First-principles data

Calculations on Ga3Y3Si2 in Cmcm, orthorhombic with r2SCAN meta-GGA yield an absorption cross section per unit volume of a small sphere in water from 400 to 700 nm of 14 μm²/μm³ and an absorption cross section per unit volume of a small sphere in water from 700 to 1350 nm of 5.7 μm²/μm³.